[DD-RSH-CAM] indium aluminum nitride (InAl7N8) [Cm, #8], bismuth substituting for aluminum, ordered-alloy cell, site 2a, N coordination number 4, mean interatomic distance to these N atoms 1.91 Å: maximum stable charge state, q_max = 2 e
[HSE] ZrSiO4 [I41/amd], Gd on Zr's site (remark: a lower state may be missing; a further charge may be stable; not checked against measurements): maximum stable charge state, q_max = 1 e, lowest stable charge state = -1 e
[DD-RSH-CAM] indium(III) arsenide (InAs), magnesium in an interstitial position (remark: a further charge may be stable; a lower state may be missing; this method missed its lab check): maximum stable charge state, q_max = 2 e, lowest stable charge state = 0.00 e
[r2SCAN with HSE06 band edges] c-boron nitride, ruthenium in an interstitial position (remark: a lower state may be missing): maximum stable charge state, q_max = 2 e, lowest stable charge state = -2 e